First-principles data

When orthorhombic Au4BiIn2Sb (Fmmm) is calculated with PET-OMat-S (machine-learned potential), the lowest optical phonon at the zone centre (negative if imaginary) is 23.80 cm⁻¹.

When triclinic In2SnTe5 (P1) is calculated with HSE06, the calculated band gap is 1.12 eV.